Simulation summary

crystal  symmetry  functional  nearest-neighbour Ni–Si distance [Å]  nearest-neighbour Ni–Ge distance [Å]  nearest-neighbour Sc–Ge distance [Å]  nearest-neighbour Zr–Ni distance [Å]
ScZr2Ni4Ge2Si2  Immm  DFT-r2SCAN  2.35  2.43  2.72  2.76